Calculated properties

compound, space group, functional, remark, alloy formation enthalpy from the C2/c parent compounds AgAsO3 and AuAsO3 [meV per atom]
Ag3AuAs4O12, #5, PBE+D3, doubtful: it includes the strain energy of another functional's geometry, 8.610
AgAu3As4O12, #5, r2SCAN+D3(BJ)-ATM, doubtful: it includes the strain energy of another functional's geometry, 14.26